- HoNiB4(110) in I4/mmm, tetragonal, top layer half a plane of B, then Ni: r²SCAN vacuum work function 4.86 eV